{"formula": "amorphous In-Zn oxide (In:Zn = 1:5)", "case": "O atom (neighbours Zn at 1.89 Å (which has 4 O), Zn at 1.96 Å (4 O), Zn at 2.07 Å (5 O), In at 2.24 Å (6 O); 3.65 Å from the defect) at an O vacancy holding one H (charge -1; as H on metal; the missing O was bonded to 2 In and 2 Zn; nearest metals Zn at 1.8 Å, In at 2.3 Å, In at 2.4 Å, Zn at 2.7 Å and Zn at 3.6 Å)", "xc": "r2SCAN meta-GGA", "remark": "not checked against measurements; a learned potential made the glass; it may ionize in a larger cell; metals trap two of the electrons, and in HSE06 such forms are almost never as stable as charge +1; without the cell's charged background, about 0.2 eV higher per unit of positive charge; with the core hole its sign may differ", "initial-state O 1s binding-energy shift (relative to its element's mean in the defect-free film) [eV]": -0.55, "initial-state O 1s binding-energy shift (relative to the same atom without the defect) [eV]": -0.56}
{"formula": "4H-silicon carbide", "case": "Pt_i, 4H polytype, charge +1, spin 1/2, about C1 symmetry, nucleus: C with 4 Si at 1.80 to 1.90 Å, 2.84 Å from the atom with the most spin", "xc": "PBEsol on HSE06 geometries", "isotropic ¹³C hyperfine coupling a [MHz]": 18.4, "axial ¹³C hyperfine coupling b (A∥ = a + 2b) [MHz]": 5.16, "net spin on the atom (in its Voronoi cell) [electrons]": 0.048}
{"formula": "the reaction H2* → 2 H* on Si-terminated tetragonal WSi2(112) precovered with 14.5 Si per nm²", "case": "1.24 nm² cell", "xc": "RPBE//rev-vdW-DF2", "remark": "not checked against measurements; the surface itself rearranges; the layer rearranges into a lower form than its reference; an adsorbed state may be short-lived; the search may have missed a lower arrangement of the layer", "reaction energy (each species adsorbed separately) [eV]": -1.06}
{"formula": "m-HfO2(-111) surface with mixed hydroxylation, 2.3 bridging and 2.3 terminal OH per nm²", "case": "reaction O-SiH2(NEt2)* + H2O → O-SiH2(OH)* + HNEt2 (co-reactant's ligand exchange; following O-H* + SiH2(NEt2)2 → O-SiH2(NEt2)* + HNEt2; the grafted Si is bonded to one O of the surface), 1.31 nm² cell", "xc": "rev-vdW-DF2//r2SCAN+rVV10", "remark": "r2SCAN+rVV10 missed its lab check on barriers; a higher saddle may lie on the way; the barrier may be largely the molecule's release from another site", "activation barrier (from the adsorbed state) [eV]": 0.67, "transition-state energy (relative to the separated reactants) [eV]": -0.45, "reverse barrier (from an intermediate) [eV]": 0.41, "overall barrier (largest rise from any state to a later one, desorption included) [eV]": 0.67}
{"formula": "amorphous indium gallium zinc oxide with an atomic ratio of In:Ga:Zn = 1:3:2", "case": "O atom (bonded to 2 Ga and 1 Zn; 3.24 Å from the defect) at interstitial H (charge -1; as H on metal; nearest metals Zn at 1.7 Å, Zn at 1.7 Å, Ga at 2.6 Å, Ga at 3.0 Å and Zn at 3.6 Å)", "xc": "r2SCAN meta-GGA", "remark": "not checked against measurements; a learned potential made the glass; usually not the lowest form at this charge; without the cell's charged background, about 0.2 eV higher per unit of positive charge; with the core hole its sign may differ", "initial-state O 1s binding-energy shift (relative to its element's mean in the defect-free film) [eV]": 0.09, "initial-state O 1s binding-energy shift (relative to the same atom without the defect) [eV]": 0.14}
{"formula": "α-quartz GeO2", "sg": "P3121", "case": "Li on Ge's site", "xc": "HSE06 hybrid DFT", "distance from the Li atom to its nearest neighbour, O (charge +3) [Å]": 1.99, "displacement of the Li atom from the lattice site (charge +3) [Å]": 2.45, "distance from the Li atom to its nearest neighbour, O (charge +2) [Å]": 1.89, "displacement of the Li atom from the lattice site (charge +2) [Å]": 2.19, "distance from the Li atom to its nearest neighbour, O (charge +1) [Å]": 1.87, "displacement of the Li atom from the lattice site (charge +1) [Å]": 1.96}
{"formula": "migration of H interstitials along the (131) twin boundary in TiSi2 with the C54 structure", "case": "with a the shortest axis and c the longest", "xc": "r2SCAN meta-GGA", "remark": "not checked against measurements", "segregation energy from the same defect in bulk TiSi2 (negative if bound) [eV]": -0.27}
{"formula": "hydroxylated m-ZrO2(-111) slab with 4.5 bridge-bonded OH per nm² of surface", "case": "Zr atom (in C5H5Zr; bonded to 5 C, and to 3 O of the surface) of the adsorbed product of the step O-H* + (O)2Zr(C5H5)(NMe2)* → (O)3Zr(C5H5)* + HNMe2 (earlier: ZrCp(NMe2)3 binds at O-H and loses NMe2 as HNMe2, then the grafted group loses NMe2 as HNMe2 to another O-H), coverage 0.75 per nm²", "xc": "PBEsol ΔSCF on r2SCAN+rVV10 geometries", "remark": "its lab check passed, but had no case like this; its calibration, in a metal, may not carry over; the product may have lower forms; less sure for a transition metal in a compound", "core-level Zr 3d5/2 binding energy (from the vacuum level of the adsorbate-free surface, calibrated to one measured line) [eV]": 185.60}
{"formula": "monoclinic HfO2(001) on amorphous SiO2", "case": "O atom (bonded to 1 Si at 1.62 Å and 2 Hf at 2.08 to 2.52 Å; 2.8 Å from the defect's centre; 0.2 Å into the monoclinic HfO2 from the interface) at an O vacancy (charge -1; spin moment 1 μB; 0.6 Å into the amorphous SiO2 from the interface) in a stack", "xc": "r2SCAN ΔSCF on HSE06 geometries", "remark": "atoms' shifts narrowly missed their lab check; one small model of the interface; the mean of any spin-split line", "core-level O 1s binding-energy shift (relative to the mean line inside the monoclinic HfO2 without the defect) [eV]": 0.04}
{"formula": "amorphous In-Ga-O with In:Ga = 1:2", "case": "In atom (neighbours O at 2.07, 2.08, 2.11, 2.12 and 2.26 Å; nearest metal Ga at 3.02 Å; 2.19 Å from the defect) at an O vacancy (charge +2; the missing O was bonded to 2 In and 1 Ga; nearest metals Ga at 2.1 Å, In at 2.2 Å, In at 2.4 Å, Ga at 2.9 Å and Ga at 3.4 Å)", "xc": "LAK ΔSCF on r2SCAN geometries", "remark": "not checked against measurements; a learned potential made the glass; without the cell's charged background, about 0.2 eV higher per unit of positive charge", "core-level In 3d binding-energy shift (relative to its element's mean in the defect-free film) [eV]": -0.06}
{"formula": "tetragonal (P42/nmc) HfO2 with Tb on 6.25% of the cation sites and compensating vacancies on 1.56% of the O sites", "case": "stress-free, one quasi-random Hf30Tb2O63 cell", "xc": "HSE06 hybrid DFT", "remark": "not checked against measurements; the tetragonal cell is distorted, and is tetragonal only on average", "shortest edge of the pseudocubic cell [Å]": 5.084, "middle edge of the pseudocubic cell [Å]": 5.104, "longest edge of the pseudocubic cell [Å]": 5.185}
{"formula": "INT3 species formed when aqueous HF cleaves the Si-O bond of the SiO2 cluster model Si(OH)3-OSi(OH)3", "case": "1 further explicit water, etchant at 1 mol/L, associative path; at this point: adduct", "xc": "ωB97M-V/SMD//B3LYP-D4", "Si-O Wiberg bond order (bond to the leaving group)": 0.32, "intrinsic atomic orbital charge on the central Si [e]": 1.94, "intrinsic atomic orbital charge on the leaving O [e]": -0.86, "Si-F Wiberg bond order (new bond)": 0.54}
{"formula": "Mo(110) surface with a 1/2 ML (2×1) oxygen overlayer in threefold sites", "case": "O atom (in C9H21O3Ti; bonded to C and Ti; one of 2 alike) of reacted Ti(OiPr)4 (split into C9H21O3Ti (on Mo and O) and C3H7O (on Mo)), coverage 0.55 per nm²", "xc": "r2SCAN+rVV10", "remark": "other products may be lower", "bond length O-C [Å]": 1.43, "bond length O-Ti [Å]": 1.80, "height above the adsorbate-free surface's top heavy atom [Å]": 2.7}
{"formula": "Si_C near the 4H-SiC(0001)/Al2O3 interface", "case": "0.5 Å into the 4H-SiC from interface 2, the C face, (000-1), of 4H-SiC against Al2O3, at a site bonded to 1 O + 3 Si, Fermi level at the VBM of 4H-SiC, against Si and graphite", "xc": "r2SCAN meta-GGA", "remark": "one site in one model; involves a charge that breaks a bond of the interface's own; not checked against measurements", "formation energy (charge -2) [eV]": 3.09}
{"formula": "diamond cubic silicon", "case": "Ge_Si-N_i associate, net spin 1 μB at charge 0 and 0 μB at charge -1, in a metastable form at charge 0", "xc": "r2SCAN meta-GGA", "remark": "such energies were too low in their lab check", "vertical emission energy if radiative (electron capture at charge 0) [eV]": 0.52, "vertical photoionization energy (electron release from charge -1) [eV]": 0.72, "vertical emission energy if radiative (hole capture at charge -1) [eV]": 0.05, "vertical photoionization energy (hole release from charge 0) [eV]": 0.26}
{"formula": "amorphous indium gallium zinc oxide with an atomic ratio of In:Ga:Zn = 2:1:2", "case": "Ga atom (bonded to 5 O; 3.85 Å from the defect) at an O vacancy holding one H (charge +1; as H on metal; the missing O was bonded to 1 Ga and 3 Zn; nearest metals Zn at 2.0 Å, Zn at 2.2 Å, Ga at 2.3 Å, Zn at 2.7 Å and Zn at 3.3 Å)", "xc": "r2SCAN meta-GGA", "remark": "such values missed their lab check; a learned potential made the glass", "quadrupole coupling C_Q of ⁷¹Ga [MHz]": -13.6, "field-gradient asymmetry η": 0.56}
{"formula": "amorphous SiO2 surface bearing 4.1 OH per square nanometer", "case": "etch step (*O)SiF3 + Cl2(g) → *OCl + SiClF3(g) (Cl2 breaking the last Si-O back bond; once the site has reacted with 1 HF), at the Si that starts bonded to F at 1.56, F at 1.57, F at 1.58 and O at 1.59 Å, whose 1.59 Å bond breaks, 1.45 nm² cell", "xc": "transition-state theory on rev-vdW-DF2//r2SCAN+rVV10", "remark": "r2SCAN+rVV10 missed its lab check on barriers; a lower path may exist; one patch of a glass that a learned potential made; one site of one small amorphous model; the surface is metastable, as it has a lower form", "log10 of the rate of crossing the barrier in s⁻¹ (from the gas at 1 Torr, per free site, 25 °C)": -45.6, "log10 of the rate of crossing the barrier in s⁻¹ (from the gas at 1 Torr, per free site, 250 °C)": -25.2, "log10 of the rate of crossing the barrier in s⁻¹ (from the gas at 1 Torr, per free site, 600 °C)": -14.3, "log10 of the rate constant of crossing the barrier in s⁻¹ (from the adsorbed state, 25 °C)": -41.4, "log10 of the rate constant of crossing the barrier in s⁻¹ (from the adsorbed state, 250 °C)": -18.6, "log10 of the rate constant of crossing the barrier in s⁻¹ (from the adsorbed state, 600 °C)": -6.5}
{"formula": "Ge4SeS3", "sg": "No. 2", "case": "Ag_i, an ordered alloy", "xc": "HSE06 hybrid DFT", "remark": "a lower state may be missing; this method missed its lab check", "highest stable charge [e]": 1, "lowest stable charge [e]": -1}
{"formula": "gaseous InFBr2", "case": "name: dibromofluoroindium", "xc": "binary-encounter-Bethe (BEB) theory on G0W0 levels//ωB97X-D3(BJ)", "remark": "not checked against measurements", "total electron-impact ionization cross section at 12 eV [Å²]": 0.244, "total electron-impact ionization cross section at 15 eV [Å²]": 2.03, "total electron-impact ionization cross section at 20 eV [Å²]": 5.02, "total electron-impact ionization cross section at 30 eV [Å²]": 8.78, "total electron-impact ionization cross section at 50 eV [Å²]": 12.0, "total electron-impact ionization cross section at 70 eV [Å²]": 12.7}
{"formula": "Zr/1H-MoSe2 free-standing monolayer with a four-Se vacancy cluster made of two adjacent empty columns (one Zr atom)", "xc": "HSE06+rVV10 on r2SCAN+rVV10 geometries", "remark": "the same calculation in r2SCAN+rVV10 missed its lab check; at its deepest site the atom has taken the place of one Mo, which it pushed off", "binding energy (at its deepest site, against the free atom, positive if bound) [eV]": 7.37, "energy relative to an adatom on the pristine sheet (at its deepest site) [eV]": -4.80}
{"formula": "the reaction HI* + O* → OH* + I* on Al-terminated D023-ZrAl3(110)", "xc": "harmonic transition-state theory on r2SCAN+rVV10//rev-vdW-DF2", "remark": "the same calculation in rev-vdW-DF2 missed its lab check on barriers; no saddle was found on the path", "log10 of the forward rate constant in s⁻¹ (200 °C, per site at unit coverages)": 11.5, "log10 of the forward rate constant in s⁻¹ (300 °C, per site at unit coverages)": 11.9, "log10 of the forward rate constant in s⁻¹ (400 °C, per site at unit coverages)": 12.1, "log10 of the backward rate constant in s⁻¹ (300 °C, per site at unit coverages)": -0.5}
{"formula": "clean a-Al2O3 slab", "case": "surface Al atom (bonded to 4 O; 2.4 Å below the adsorbate-free surface's top heavy atom) beside intact adsorbed ZnEt2, coverage 0.90 per nm²", "xc": "r2SCAN+rVV10", "remark": "one small patch, and a learned potential made the glass; at best metastable, as a reacted form is lower; a bond of the surface opens", "shortest bond length Al-O [Å]": 1.74, "longest bond length Al-O [Å]": 1.79}
{"formula": "reaction Al(N(CH3)2)2(dmap)* → Al(N(CH3)2)(dmap)* + N(CH3)2* on Al-terminated Ni2Al3(10-11)", "case": "dmap: 1-dimethylamino-2-propoxide", "xc": "rev-vdW-DF2", "remark": "this method puts whole depositions too far uphill", "reaction energy (each species adsorbed separately) [eV]": -0.49}
{"formula": "two P-for-Se substitutions on adjacent sites of one Se plane in free-standing 2H-phase monolayer WSe2", "xc": "rev-vdW-DF2", "remark": "not checked against measurements", "formation energy when neutral (from black P and solid Se) [eV]": 2.68}
{"formula": "HfZrO4", "sg": "P-1", "case": "Ca on Hf's site, an ordered alloy", "xc": "r2SCAN meta-GGA", "remark": "this charge state isn't settled", "Bader charge of the Ca atom (defect charge +1) [e]": 1.56}
{"formula": "TS of the protolysis WCl4I(g) + HI(g) → WCl3I2(g) + HCl(g)", "case": "doublet path", "xc": "ωB97X-D3(BJ)", "W-Cl distance (breaking bond) [Å]": 2.49, "W-Cl Mayer bond order (breaking bond)": 0.67, "H-I distance (breaking bond) [Å]": 1.82, "H-I Mayer bond order (breaking bond)": 0.58, "W-I distance (forming bond) [Å]": 2.87, "W-I Mayer bond order (forming bond)": 0.58}
{"formula": "(111) surface of copper, initially bare, with 4.6 nitrogen atoms added per square nanometer", "case": "recoil ejection of N from the surface, kick along the outward normal to the N atom, which has 4 N-Cu bonds to the surface and lies 0.03 Å below the highest atom, 0.66 nm² cell at 0 K", "xc": "r2SCAN meta-GGA", "mean length of its N-Cu bonds to the surface (before the kick) [Å]": 1.87, "Bader charge of the kicked N (before the kick) [e]": -1.05, "mean Bader charge of the Cu bonded to it (before the kick) [e]": 0.36}
{"formula": "hydrolysis of the Ge–Si bond in the SiGe cluster model Ge(SiH3)(OH)2-SiH3 by H2O in aqueous solution", "case": "4 further explicit waters, in pure water, associative path", "xc": "ωB97M-V/SMD//B3LYP-D4", "remark": "this method missed its lab check", "electronic energy of the reactant complex relative to the separated reactants [kJ/mol]": -48.8, "electronic energy of the first transition state relative to the separated reactants (Ge-O forms and 2 H transfers) [kJ/mol]": 32.7, "electronic energy of the first intermediate relative to the separated reactants (adduct) [kJ/mol]": 24.2, "electronic energy of the second transition state relative to the separated reactants (Ge-Si breaks) [kJ/mol]": 95.9, "electronic energy of the second intermediate relative to the separated reactants (with the bond broken and a new group on the center) [kJ/mol]": 93.5, "electronic energy of the third transition state relative to the separated reactants (H transfer) [kJ/mol]": 112.7}
{"formula": "GaF3 (01-12) facet at its site of sixfold coordination", "case": "top Ga atom (originally bonded to 6 F) carrying 2 C2H5 (the surface has 2 F fewer), 2.01 nm² cell", "xc": "r2SCAN+rVV10", "remark": "a state may be metastable", "Bader charge of the Ga atom [e]": 1.47, "total Bader charge of the ligands [e]": -0.59, "outward displacement of the Ga atom [Å]": 2.85, "length of the Ga atom's shortest bond to the surface [Å]": 2.03, "number of the Ga atom's remaining bonds to the surface": 2}
{"formula": "vacant O site in amorphous InGaZnO4 (270 K/ps quench)", "case": "mean over samples", "xc": "HISS", "remark": "a learned potential made the glass; not checked against measurements", "transition level below conduction band (+2/0, between each charge's most stable site) [eV]": 0.15}
{"formula": "slab of Pca2_1 Hf0.5Zr0.5O2(001) in contact on both sides with the Si face of short-circuited CoSi2(001) electrodes", "case": "8 cation planes thick, ordered alloy, fluorite-type CoSi2 strained to fit the film, abrupt single-domain model, polarization counted from cubic fluorite, with 1/2 O removed and 1/2 N added for each outermost cation at its top interface, polarized toward the top interface", "xc": "HSE06 band edges on the r2SCAN+rVV10 line-up", "remark": "this method missed its lab check; the electrode is strained by up to 5.1%", "electron barrier (interface that the polarization points away from) [eV]": 2.01, "electron barrier (interface that the polarization points toward) [eV]": 2.45, "hole barrier (interface that the polarization points away from) [eV]": 3.73, "hole barrier (interface that the polarization points toward) [eV]": 3.30}
{"formula": "molybdenum monocarbide", "sg": "No. 187", "case": "vacancy-mediated migration of Zn, on C's site, paired with a vacancy of C, rich limits set by the pure elements or spontaneous vacancies, ignoring other compounds", "xc": "RPBE on r2SCAN geometries", "remark": "the same calculation in r2SCAN missed its lab check; diffusion in real samples may be far faster", "activation energy of diffusion with equilibrium vacancies (Mo-rich) [eV]": 3.05, "activation energy of diffusion with equilibrium vacancies (C-rich) [eV]": 3.42}